Calculated properties

orthorhombic Ga<sub>4</sub>AsSb<sub>3</sub> (space group No. 38), uniaxially strained by -1% along [010] by SevenNet-0+D3(BJ) (machine-learned potential) => energy relative to the unstrained cell 0.399 meV/atom, uniaxial stress, positive in tension -0.463 GPa